{"formula": "magnesium mercury zinc sulfide MgHgZn2S4", "sg": "#156", "xc": "WC", "remark": "doubtful: it includes the strain energy of another functional's geometry", "formation energy [eV per atom]": -0.79}
{"formula": "Y5Si2O12", "sg": "#12", "xc": "HSE", "formation energy [eV per atom]": -3.30}
{"formula": "Nb-Pt-Cu compound NbPt2Cu", "sg": "#123", "xc": "r²SCAN", "formation energy [eV per atom]": -0.32}
{"formula": "Zr-Ag-Zn compound ZrAgZn2", "sg": "#225", "xc": "PBEsol+SOC", "formation energy [eV per atom]": -0.21}
{"formula": "CuHg2GaTeS3", "sg": "#8", "xc": "HSE", "formation energy [eV per atom]": -0.42}
{"formula": "Zr-Co-In compound Zr6CoIn2", "sg": "#189", "xc": "r²SCAN", "formation energy [eV per atom]": -0.31}
{"formula": "A15 Nb3Pt", "sg": "#223", "xc": "LDA", "remark": "doubtful: it includes the strain energy of another functional's geometry", "formation energy [eV per atom]": -0.40}
{"formula": "PbLaS2F", "sg": "#129", "xc": "HSE", "formation energy [eV per atom]": -1.93}
{"formula": "barium palladium aluminum silicide BaPdAlSi2", "sg": "#107", "xc": "r²SCAN", "formation energy [eV per atom]": -0.48}
{"formula": "Al2SSe2", "sg": "#44", "xc": "GGA-PBEsol", "formation energy [eV per atom]": -0.88}
{"formula": "BeZn4Se5", "sg": "I-4", "xc": "MACE-MPA-0 (machine-learned potential)", "formation energy [eV per atom]": -0.73}
{"formula": "Hf-Cu-Ni-Al compound HfCuNiAl", "sg": "#186", "xc": "r²SCAN", "formation energy [eV per atom]": -0.51}
{"formula": "silica", "sg": "#33", "xc": "GGA-PBEsol", "formation energy [eV per atom]": -2.89, "measured": "SiO2 (alpha, P3121): formation enthalpy = -910.94 kJ/mol (298 K)"}
{"formula": "BaAg2SeTe", "sg": "#156", "xc": "PET-OMAD-S (machine-learned potential)", "formation energy [eV per atom]": -0.78}
{"formula": "FeTaO4", "sg": "F222", "xc": "r2SCAN+rVV10", "formation energy [eV per atom]": -2.51}
{"formula": "LiSn", "sg": "P2/m", "xc": "PBEsol+D3(BJ)", "formation energy [eV per atom]": -0.46, "measured": "LiSn (ζ): formation enthalpy = -70.2 kJ/mol"}
{"formula": "lithium magnesium germanide LiMg3Ge8", "sg": "#166", "xc": "r²SCAN", "formation energy [eV per atom]": -0.10}
{"formula": "TaWN2", "sg": "P31m", "xc": "GGA-PBEsol", "formation energy [eV per atom]": -0.75}
{"formula": "In3BP4", "sg": "#115", "xc": "MS0", "formation energy [eV per atom]": 0.00}
{"formula": "Au-Ag compound AuAg4", "sg": "#87", "xc": "r²SCAN", "formation energy [eV per atom]": -0.05}
{"formula": "In5GaAsP3Sb2", "sg": "P1", "xc": "GGA-PBEsol", "formation energy [eV per atom]": -0.14}
{"formula": "BaAlCuAs2", "sg": "I-4m2", "xc": "r2SCAN+SOC", "formation energy [eV per atom]": -0.83}
{"formula": "Ti-Pd compound TiPd7", "sg": "#225", "xc": "MS-B86bl", "formation energy [eV per atom]": -0.35}
{"formula": "Ta-Sn compound TaSn2", "sg": "#140", "xc": "AM05", "formation energy [eV per atom]": -0.05}
{"formula": "Au-Al compound Au5Al3", "sg": "#65", "xc": "r²SCAN", "formation energy [eV per atom]": -0.24}
{"formula": "thallium indium bismuth sulfide TlInBi2S4", "sg": "#166", "case": "(1,1) superlattice", "xc": "r²SCAN", "formation energy [eV per atom]": -0.47}
{"formula": "RbNaZnO2", "sg": "I4mm", "xc": "LDA", "formation energy [eV per atom]": -1.35}
{"formula": "yttrium scandium indium nitride Y3Sc2InN6", "sg": "#12", "xc": "TM", "formation energy [eV per atom]": -1.52}
{"formula": "mercury zinc telluride HgZn3Te4", "sg": "#160", "xc": "r2SCAN+rVV10", "formation energy [eV per atom]": -0.42}
{"formula": "Al3P2Sb", "sg": "#8", "xc": "AM05", "remark": "doubtful: it includes the strain energy of another functional's geometry", "formation energy [eV per atom]": -0.31}
{"formula": "InGa3PSb3", "sg": "#160", "xc": "rSCAN", "remark": "doubtful: it includes the strain energy of another functional's geometry", "formation energy [eV per atom]": -0.23}
{"formula": "AgInSnTeSe3", "sg": "P1", "xc": "HSE", "formation energy [eV per atom]": -0.44}